Task: estimate the PET-OMat-S (machine-learned potential) result for Fe2CoNi intermetallic (space group Cmcm).
Answer: energy of formation 0.0 eV per atom

Q: What does PBE give for HfTaCN (space group Pmm2)?
A: The energy of formation is -0.7 eV per atom.